DFT results

Zr4CN3 [I4/mmm] by DFT (PBEsol) -> V/N 12.0 Å³/atom
Ga3Mo2Se7 [P-6] by r2SCAN+rVV10 -> V/N 23.5 Å³/atom
ZnMnO2 [I-42d] by r2SCAN+U -> V/N 12.5 Å³/atom
HfIrSn [P-62c] by r2SCAN meta-GGA -> V/N 18.9 Å³/atom
KAl2GeAs [P3m1] by r2SCAN+rVV10 -> V/N 24.0 Å³/atom
WMo2Se2S4 [R3m] by HSE06+D3 -> V/N 17.4 Å³/atom
Zn2Ge5N8 [Pmn21] by r2SCAN meta-GGA -> V/N 11.7 Å³/atom
KMg2BiSe [P21/m] by r2SCAN+rVV10 -> V/N 30.3 Å³/atom
ScNbO4 [Pnc2] by HSE06 hybrid DFT -> V/N 11.6 Å³/atom
ZrIBr [Pnnm], spin-unpolarized by r2SCAN meta-GGA -> V/N 29.5 Å³/atom
Bi3RuO7 [P-1] by HSE06 hybrid DFT -> V/N 14.5 Å³/atom
Hg2Ta2O7 [Fd-3m] by r2SCANh -> V/N 13.0 Å³/atom
ZrNb6 [R-3] by r2SCAN meta-GGA -> V/N 18.6 Å³/atom
RbInBr2 [Pnma] by r2SCAN+rVV10 -> V/N 36.5 Å³/atom
Ba3SiO [P63/m] by r2SCAN meta-GGA -> V/N 30.9 Å³/atom
Ba3Al6Si2O16 [P1] by r2SCAN meta-GGA -> V/N 15.1 Å³/atom